Computed values

* adsorbate-free Cu2O(111), ordered monolayer of the sulfonic acid C8H18O3S (R-SO3H → RSO3* + H*, R = octyl, H* on a surface anion), 4.84 molecules per nm², 3 per cell: rev-vdW-DF2 (remark: not checked against measurements; a non-stoichiometric surface may be more stable; not every molecule is bonded to the surface; protons moved, so the layer isn't quite the equation's product; includes a rearrangement of the surface) reaction energy per molecule (from the uncoated surface and the gas, negative if favourable) -2.16 eV, reaction energy per area (from the uncoated surface and the gas, negative if favourable) -10.4 eV/nm²
* diamond cubic silicon in Fd-3m, tantalum interstitial defect (Ta_i), in its lowest form at each charge: HSE06 relaxation volume (charge +2, Fermi level at the valence band top) 11.4 Å³, relaxation volume (charge +2, Fermi level at the conduction band bottom) 5.7 Å³, slope of the formation energy with tensile biaxial strain in the (001) plane (charge +2, Fermi level at the valence band top) -88 meV/%, slope of the formation energy with tensile strain under uniaxial stress along [110] (charge +2, Fermi level at the valence band top) -41 meV/%